First-principles data

r2SCAN meta-GGA predicts that Pr2Pd3Ge5 (Ibam) has a volume of 19.2 Å³ per atom.